{"formula": "H atom transfer from adsorbed CH₂N to the Al-terminated Al₃Ta(110) surface, leaving HCN*", "xc": "r2SCAN+rVV10//rev-vdW-DF2", "remark": "the same calculation in rev-vdW-DF2 missed its lab check", "forward barrier E_a,fwd, referenced to the adsorbed reactant [eV]": 1.69}
{"formula": "nitrogen substituting for oxygen in amorphous indium gallium zinc oxide (In:Ga:Zn = 2:2:1)", "case": "mean over 3 sites with 2 In + 1 Ga around the replaced O", "xc": "hybrid DFT (HSE06)", "remark": "a learned potential made the glass; not checked against measurements, and a related check on crystals missed; the RPA puts such levels lower in energy", "(+1/-1) thermodynamic transition level below the conduction band edge [eV]": 0.88}
{"formula": "hydroxylated α-cristobalite SiO₂(101) with 4.9 single silanols per nm²", "case": "etch step (*O)3Si(OH) + H2O(g) + H2O(g) → (*O)2Si(OH)2 + *OH + H2O(g) (H2O breaking the Si-O back bond, with a second H2O as the proton's relay), 1.63 nm² cell", "xc": "ωB97M-V//r2SCAN+rVV10", "remark": "r2SCAN+rVV10 missed its lab check on barriers; a better way to the gas may need less; a higher saddle may lie on the way", "overall barrier including desorption (largest rise from any state to a later one) [eV]": 1.79}
{"formula": "single Co adatom on one-layer WSe₂", "case": "unreacted with the surface", "xc": "r2SCAN+rVV10", "remark": "this method missed its lab check", "adatom binding energy E_b, free-atom reference (positive = bound) [eV]": 1.71}
{"formula": "gas-phase reaction MnCp(CO)2(NH3) → MnCp(CO)(NH3) + CO", "xc": "CCSD(T)//PBE0-D3(BJ)", "remark": "a ground state's spin is unsure; a large T1 diagnostic", "reaction enthalpy for bond cleavage at 298 K [kJ/mol]": 180.0}
{"formula": "amorphous In-Zn-O with In:Zn = 5:1", "case": "O atom (neighbours In at 2.06 Å (which has 5 O), In at 2.10 Å (5 O), In at 2.18 Å (5 O)), defect-free, quenched sample 2", "xc": "LAK ΔSCF on r2SCAN geometries", "remark": "not checked against measurements; a learned potential made the glass", "O 1s core-level binding energy shift relative to the O average in the defect-free film [eV]": -0.22}
{"formula": "gas-phase dissociative electron attachment e⁻ + BCpCl2 → BCl2 + Cp⁻", "xc": "ωB97M-V//ωB97X-D3(BJ)", "remark": "not checked against measurements", "thermochemical threshold at 0 K [eV]": 1.91}
{"formula": "gas-phase reaction MoF4 + NH3 → MoF3(NH2) + HF", "xc": "transition-state theory on ωB97M-V//PBE0-D3(BJ)", "remark": "not checked against measurements; the saddle lies below the separated products; the barrier from the reactants' complex may be much higher", "log10 of the rate per molecule in s⁻¹ at a co-reactant partial pressure of 100 Pa and 200 °C": 0.7, "log10 of the rate per molecule in s⁻¹ at a co-reactant partial pressure of 100 Pa and 300 °C": 1.2, "log10 of the rate per molecule in s⁻¹ at a co-reactant partial pressure of 100 Pa and 400 °C": 1.5}
{"formula": "grain boundary diffusion of Cu along the Σ7 (321)[-111] symmetric tilt boundary in fcc Au", "xc": "DFT (r2SCAN)", "remark": "this method missed its lab check", "E_seg relative to the most stable bulk Au site (negative = bound) [eV]": -0.10}
{"formula": "vacuum-separated HfO₂ (110) slab containing 6 cation planes and constructed from the tetragonal structure (space group P42/nmc)", "case": "indexed on a 3.6 × 3.6 × 5.2 Å cell, with 1 × (O added as a peroxide) on each face per 26 Å² cell", "xc": "r2SCAN+rVV10", "remark": "the same calculation in HSE06 missed its lab check; it may have no barrier to the lower form; only metastable; the k-mesh can miss a band edge", "ionization energy from the bulk VBM averaged over both surfaces [eV]": 8.00}
{"formula": "addition channel of the gas-phase MoO₂Br₂ + BCl₃ reaction leading to MoO(BCl₂O)Br₂Cl", "xc": "PBE0-D3(BJ)//ωB97X-D3(BJ)", "remark": "not checked against measurements", "enthalpy of reaction at 298 K [kJ/mol]": -45.4}
{"formula": "reaction Ti(CH3)Cp2* → TiCp2* + CH3* on Al-terminated Al3Ti(110)", "xc": "RPBE//rev-vdW-DF2", "remark": "only an estimate, as no saddle converged; the top lies below the separated reactants or products", "forward barrier E_a,fwd, referenced to the adsorbed reactant [eV]": 0.06}